MgAl2O4 spinel (Fd-3m), Sn on Al's site by r²SCAN => distance from the Sn atom to its nearest neighbour, O (charge -1) 2.24 Å, displacement of the Sn atom from the lattice site (charge -1) 0.28 Å